Calculated properties

Compound; System; Method; Remark; Result
reaction RhCp(CO)2* + H* → Rh(CO)2* + CpH* on Rh(211); -; rev-vdW-DF2; "the saddle is only one stage's, and another may be higher; DFT didn't follow the whole path"; "TS Rh···C distance (bond cleavage) 2.56 Å; length of the forming C-H bond in the transition state 1.54 Å; ν_imag of the transition state (magnitude, slab frozen) 823 cm^-1; total net Bader charge of the adsorbed species in the TS geometry -0.41 e; ZPE difference between transition state and initial state 0.00 eV"
the gas-phase reaction NbF4(NCO) → NbF4 + NCO; -; ωB97M(2)//PBE0-D3(BJ); not checked against measurements; BDE at 298 K 376.9 kJ mol⁻¹
BaTiO3 in its perovskite form; (111) film clamped to the lattice of SrRuO3, space group R3m, pseudocubic axes a ≤ b ≤ c; DFT (LDA); not checked against measurements; "length of lattice vector a 3.906 Å; cell length b 3.907 Å; cell parameter along the c axis 3.907 Å; V_cell/Z 59.58 Å3; mean metal–anion–metal bridging angle between octahedra 176.2 degrees; maximum deviation of the cell angles from 90° 1.2 degrees"
hydroxylated m-ZrO2(-111) with 4.5 bridging OH/nm²; HfCl4 adsorbed, surface cell area 1.33 nm²; transition-state theory on ωB97M-V//r2SCAN+rVV10; "not checked against measurements; includes a rearrangement of the surface"; "activation energy for molecular desorption from the Arrhenius equation at 250 °C 3.60 eV; log10 k_des (k_des in s⁻¹) for desorption of the intact molecule at 150 °C -25.6; log10 k_des (k_des in s⁻¹) for desorption of the intact molecule at 250 °C -17.3; log10 k_des (k_des in s⁻¹) for desorption of the intact molecule at 350 °C -11.8; log10 k_des (k_des in s⁻¹) for desorption of the intact molecule at 450 °C -7.8"
Ti on Mo's site beside O on S's site in free-standing monolayer 2H-MoS2; -; r2SCAN+rVV10 with spin–orbit coupling; such values missed their lab check; "(+/0) defect level above the top of the valence band -0.25 eV; (+/0) defect level below the bottom of the conduction band 1.98 eV; vacuum-aligned ε(+1/0) -6.38 eV; (0/−) defect level above the top of the valence band 0.76 eV; (0/−) defect level below the bottom of the conduction band 0.97 eV; vacuum-aligned ε(0/-1) -5.37 eV"
TiN(100) (clean surface); trimethylamine adsorbed, surface cell area 1.16 nm²; optB88-vdW//r2SCAN+rVV10; not checked against measurements; molecular adsorption energy (negative if bound) -1.09 eV
nitrogen incorporated in place of oxygen in an amorphous oxide of In, Ga and Zn in the atomic ratio 2:1:2; oxygen position formerly bound to one gallium (1.90 Å) and three zinc atoms (2.05, 2.05, 2.05 Å); hybrid DFT (HSE06); "a learned potential made the glass; not checked against measurements, and a related check on crystals missed; a single hole may be bound too weakly; one site in one model"; "(+/0) defect level below the bottom of the conduction band -0.43 eV; (0/−) defect level below the bottom of the conduction band 0.61 eV; (+/0) defect level above the top of the valence band 2.69 eV; (0/−) defect level above the top of the valence band 1.65 eV"
0.5 ML O(3-fold hollow)/Mo(110)-(2×1); "surface Mo atom (bonded to O and 10 Mo, and to C of the adsorbate; 1.1 Å below the adsorbate-free surface's top heavy atom; one of 2 alike) beside reacted AlMe3 (split into C2H6Al (on O) and CH3 (on Mo)), adsorption density 0.89 nm⁻²"; r2SCAN+rVV10; other products may be lower; "bond length d(Mo-O) 2.08 Å; minimum Mo–Mo bond length 2.61 Å; longest Mo–Mo bond length 3.21 Å; surface–adsorbate Mo–C bond length 2.28 Å"
gas-phase reaction NH3 + cyclo[OSiH2OSiH2] → NH2SiH2OSiH2OH; "second reactant: a molecular model of a siloxane ring of two Si; surface modeled: silica"; PW6B95-D3(BJ)//ωB97X-D3(BJ); not checked against measurements; ΔH‡(298 K) relative to separated reactants on the singlet surface 39.4 kJ mol⁻¹
the gas-phase reaction Cr(Me-amd)3 + H2O → Cr(OH)(Me-amd)2 + HMe-amd; Me-amd: N,N'-dimethylacetamidinato; PBE0-D3(BJ); -; "absolute wavenumber of the transition state's imaginary normal mode 153 cm^-1; O···H separation in the TS structure for the bond undergoing scission 0.992 Å; Cr···N separation in the TS structure for the bond undergoing scission 2.597 Å; N-H distance of the forming bond at the TS 1.724 Å; Cr-O distance of the forming bond at the TS 2.643 Å"
gas-phase dissociation 2-C4F6 → CF3CC + CF3; parent molecule: hexafluoro-2-butyne; PBE0-D3(BJ)//ωB97X-D3(BJ); not checked against measurements; bond cleavage energy at 0 K 5.28 eV
β-Si3N4(0001) with 6.0 OH and 6.0 NH per nm², carrying the product of O-H* + Ru(EtCp)2 → O-Ru(EtCp)* + EtCpH; H2 adsorbed, cell footprint 1.50 nm², gas pressure set to 10 Pa; transition-state theory on optB88-vdW//r2SCAN+rVV10; "not checked against measurements; includes a rearrangement of the surface; the slab has a lower form"; log10 θ_mol,eq (fractional, non-reactive) at 250 °C -6.8
the aqueous reaction HF + Si2H6 → SiH2F(SiH3) + H2; undissociated molecules at 1 mol/L in pure water, no explicit solvent; ωB97M-V/C-PCM//B3LYP-D4; checked against only a few measurements; Gibbs free energy of reaction at 25 °C -85.2 kJ mol⁻¹
perovskite CaTiO3 with 1 Sc and 1 Nb both substituting for Ti per 8 formula units; stress-free P1 cell, most stable ordering found, pseudocubic frame with a ≤ b ≤ c, single-domain state at 0 K, strain held fixed; DFT (PBEsol); "the same calculation in r2SCAN+rVV10 missed its lab check; the cell is polar, so this may be a frozen ferroelectric's response; r2SCAN+rVV10 overestimates undoped CaTiO3's permittivity"; "lowest principal static dielectric constant 102; principal static dielectric constant ε2 (ε1 ≤ ε2 ≤ ε3) 215; maximum static dielectric eigenvalue ε_max 319"
electron-impact ion-pair formation from gas-phase RuF(CO)2 giving Ru(CO)2⁺ and F⁻; -; CCSD(T)//ωB97X-D3(BJ); not checked against measurements; thermodynamic threshold energy at 0 K 9.00 eV
single interstitial Al atom in a-Zn2SiO4; defect charge +1, EF at mid-gap, mean over cells (lowest-energy site in each); r2SCAN+rVV10 on r2SCAN geometries; "not checked against measurements; a learned potential made the glass; charge or spin leaves the guest in some cells"; "solution energy referenced to bulk Al -4.03 eV; insertion energy relative to an isolated Al atom -7.77 eV"